compound, space group, system, functional, result, experiment
Cu2MgSnSe4, I-42m, 119Sn Mössbauer spectrum, r2SCAN, Sn isomer shift δ (vs. CaSnO3 or SnO2) 1.87 mm/s; Mössbauer quadrupole splitting of tin -0.02 mm/s; EFG tensor eigenvalue Vzz for Sn 0.192 ×10²¹ V/m²; η of the EFG at Sn 0.00, -
Ag2SO3, P21/c, -, r2SCAN, r2SCAN band gap before spin-orbit correction 2.54 eV, "optical gap = 3.31 eV (powder, UV-vis diffuse reflectance)"
Na2YMnSe4, P2/m, -, r2SCAN, "yttrium 4d occupation number per atom 1.8; manganese 3d occupation number per atom 5.2; manganese 3d band centre (filled states only, Fermi level at zero) -3.33 eV; selenium 4p occupation number per atom 4.9; selenium 4p band centre (filled states only, Fermi level at zero) -2.27 eV", -
Sr2Au3Zn5, P-4m2, -, r2SCAN, interband ε2 at 3 eV 6.1; interband ε2 at 5 eV 5.7, -